Sr3Si2O7 [I4/mmm] | PBEsol | E_f: -2.94 eV/atom
AgPdNiGa [Pmmm] | LDA | computed VBM–CBM gap: 0.00 eV